{"formula": "4H-SiC", "case": "point defect S_Si, 4H polytype, charge -1, spin 1/2, on the quasi-cubic site of Si, about Cs symmetry, nucleus: S with 3 C at 1.87 to 1.92 Å, part of the defect, 1.91 Å from the atom with the most spin", "xc": "r²SCAN on HSE06 geometries", "³³S quadrupolar coupling constant C_Q [MHz]": 46.4, "Voronoi atomic spin population ρ [electrons]": 0.142}